Calculated properties

diamond cubic silicon, nearest-neighbor Mn_i–Ga_Si pair, charge 0, spin 2, about Cs symmetry, nucleus: Mn with 9 Si at 2.45 to 2.80 Å and 1 Ga at 2.49 Å, part of the defect and with the most spin; r2SCAN on HSE06 geometries (remark: transition-metal guests' couplings missed their lab check; the orbital term is left out, and may be large); isotropic ⁵⁵Mn hyperfine coupling a -59.6 MHz; axial ⁵⁵Mn hyperfine coupling b (A∥ = a + 2b) -9.54 MHz